DFT results

With LDA, we obtain for hexagonal Ni6As2P (P-6, no. 174) (+2.25% equibiaxial strain in (0001)) (remark: doubtful: the k-mesh, or the interpolation on it, may be too coarse) a density of states within about 0.2 eV of the Fermi energy of 0.665 states/eV per atom. With PBEsol, we obtain for Sn4SeTe3 (P4/mmm) (on the lattice of Ge4SeTe3) a density of states within about 0.2 eV of the Fermi energy of 0.182 states/eV per atom. Calculations on rhombohedral Cr2Se3 (R-3) (+1.2% biaxial strain in the (0001) plane) with PBE (remark: doubtful) yield a density of states within about 0.2 eV of the Fermi energy of 0.150 states/eV per atom and a DOS spin polarization near E_F of 97.50 %. With PBEsol, we obtain for orthorhombic Co7Rh (Amm2, no. 38) a density of states within about 0.2 eV of the Fermi energy of 1.023 states/eV per atom, a DOS spin polarization near E_F of -35.03 % and a maximum spin magnetic moment on a single atom of 1.661 Bohr magnetons.